Simulation summary

Within PBEsol, Li3Al2GaO6 in C2/m is found to have a formation energy of -2.39 eV/atom.
Within PBEsol, CdZn2Se3 in P63mc is found to have a formation energy of -0.61 eV/atom.
FeCoPtNi in Cm was studied in TPSS (remark: doubtful: it includes the strain energy of another functional's geometry), where its formation energy equals -0.06 eV/atom.
Within LDA, Tl3NSe3 in R3m is found to have a formation energy of 0.08 eV/atom.
Within revTPSS, YTaSi2 in Pmc21 (remark: doubtful: it includes the strain energy of another functional's geometry) is found to have a formation energy of -0.63 eV/atom.
YMnAl in P4/nmm was studied in r²SCAN (remark: doubtful: it includes the strain energy of another functional's geometry), where its formation energy equals -0.26 eV/atom.
Al2HfO5 in Cmcm was studied in r²SCAN, where its formation energy equals -3.49 eV/atom.
Within PBE, SrPdCdGa2 in P4/nmm (remark: doubtful: it includes the strain energy of another functional's geometry) is found to have a formation energy of -0.52 eV/atom.